Computed values

Q: What does r2SCAN+rVV10 give for the (123̄1) surface plane of K₂Ca₃Pt₉P₇ (space group P6̄, no. 174)?
A: The surface energy γ is 0.8 J/m².

Q: What does DFT (PBEsol) give for LaSc₁₈Hf₅N₂₄ (space group I4/mmm, no. 139)?
A: The shear modulus is 166 GPa and the Young's modulus is 400 GPa.

Q: What does r2SCAN+rVV10 give for the (101̄3) surface plane of CdTe₃ (space group P3̄m1, no. 164) (remark: perhaps lowered by a distortion)?
A: The surface energy γ is 0.1 J/m².

Q: What does py-sc-fermi, on r2SCAN's energies with HSE06's band edges give for Ba₂MgS₃ (space group Pnma, no. 62) (put: donor, on: cation, density: saturated, kelvin: 300, level: hse06-edges)?
A: The base-10 logarithm of the conduction-band electron concentration (cm⁻³) at T = 300 K is 18.5, the log₁₀ ND (dissolved donors, cm⁻³) is 20.1 and the EC − EF at 300 K is 0.03 eV.

Q: What does LAK give for Mg₁₂Be₁₂Al₃Si₂₂P₄₇ (space group P1, no. 1)?
A: The atomic volume is 19 A^3/atom.

Q: What does r2SCAN+rVV10 give for Zr₂Ge₂SbTe (space group P4/nmm, no. 129)?
A: The density is 7.32 g/cc, the formation energy with respect to competing phases is -3 meV atom⁻¹, the atomisation energy per atom is 5.04 eV/atom and the density of states at the Fermi level is 0.21 per eV per atom.

Task: estimate the r2SCAN meta-GGA result for WIr (space group Pnma, no. 62).
Answer: density 20.93 g/cc, formation energy with respect to competing phases 84 meV atom⁻¹, atomisation energy per atom 7.76 eV/atom and density of states at the Fermi level 0.55 per eV per atom

Task: estimate the r2SCANh result for GdAg₂₄AlRh₆F₄₈ (space group P1̄, no. 2) (remark: the magnetic order is undecided).
Answer: net magnetic moment μ 0.1 μB/atom

Q: What does r2SCAN meta-GGA give for Ca₂Mg₃Au₉ (space group C222, no. 21)?
A: The calculated E_gap is 0.0 eV.

Q: What does r2SCAN meta-GGA give for BaPd₂Cd₂ (space group I4/mmm, no. 139)?
A: The net magnetic moment μ is 0.0 μB/atom.

Q: What does r2SCAN, against HSE06's band edges give for Hᵢ in Be₂Si₂SbAs₃ (space group Pmma, no. 51)?
A: The H⁺ interstitial formation energy at the valence band edge is 1.74 eV.

Task: estimate the r2SCAN+rVV10 result for Sc32RuBi15Sb16 (space group Pm-3m).
Answer: bulk modulus K 70 GPa

Q: What does r2SCAN meta-GGA give for KBiO3 (space group R-3c)?
A: The formation energy from the elements is -1.2 eV/atom.

Q: What does r2SCAN meta-GGA give for W₃₅C₃₇ (space group P6̄m2, no. 187)?
A: The net magnetic moment μ is 0.0 μB/atom.

Q: What does HSE06+D3 give for (NO₂)₇Pd(NO)(PF₆)₈ (space group Cm, no. 8)?
A: The atomic volume is 13 A^3/atom.

Q: What does r2SCAN meta-GGA give for the (110) surface plane of ScTiFe₄Ge₂ (space group P4/mmm, no. 123)?
A: The surface energy γ is 1.7 J/m².